Calculated properties

Crystal & Symmetry & Functional & Result \\
\hline
ZnRu3La3 & P21/m & r2SCAN & Drude plasma frequency 2.48 eV; rms Fermi velocity ⟨v_F²⟩^(1/2) 2.93 ×10⁵ m/s; resistivity–mean free path product (ρλ) 26.0 ×10⁻¹⁶ Ω m²; min. plasma freq. 2.19 eV; largest principal plasma frequency 2.90 eV; ρ0λ along the best axis 21.6 ×10⁻¹⁶ Ω m² \\
Mg6MnO8 & Fm-3m & HSE06 & max. abs. magnetic moment per Mn atom (within atomic spheres) 2.67 μB \\
Nb3Pt2N & P4132 & r2SCAN & magnitude of the N quadrupole coupling constant 0.163 MHz; highest-frequency N NQR line 0.123 MHz \\
SnFeMn2O6 & P1 & r²SCAN+U & magnitude of the spin contribution to the iron magnetic moment in the presence of SOC 3.89 μB; net spin moment with SOC 4.00 μB per formula unit \\
In2CaSb & P4/mmm & r²SCAN+rVV10 & nearest-neighbour Ca–Sb distance 3.22 Å; first-neighbor distance r(In–In) 3.22 Å \\
IrNb2Ta & Ama2 & r2SCAN & real dielectric function ε1(633 nm) -1.5; imaginary relative permittivity (2nk) at 633 nm 39 \\
Pt3EuBa4O12 & C2/m & r2SCAN & magnetic moment at the Eu site 5.86 μB \\
Sn4Sr4Ba3 & Immm & r2SCAN & average QTAIM atomic volume of Ba 34.9 Å³; average QTAIM atomic volume of Sr 23.9 Å³; average QTAIM atomic volume of Sn 62.2 Å³ \\
TbSb & Fm-3m & r²SCAN+rVV10 & R at λ = 450 nm 38 %; R at λ = 550 nm 38 %; R at λ = 633 nm 39 %; R at λ = 650 nm 39 % \\
C28H26N4O8 & P-1 & r²SCAN+rVV10 & valence-band separation Ev1 − Ev2 0.15 eV \\
TiMnNa2S4 & P2/m & r2SCAN & orbital-resolved DOS at EF for Mn 3d (eV⁻¹ per Mn atom) 0.25; orbital-resolved DOS at EF for Ti 3d (eV⁻¹ per Ti atom) 0.53; orbital-resolved DOS at EF for S 3p (eV⁻¹ per S atom) 0.14 \\
SnPbAg2Br6 & R-3 & r²SCAN+rVV10 & electron effective mass in the ab plane 0.54 m_0; me*[001] 0.73 m_0 \\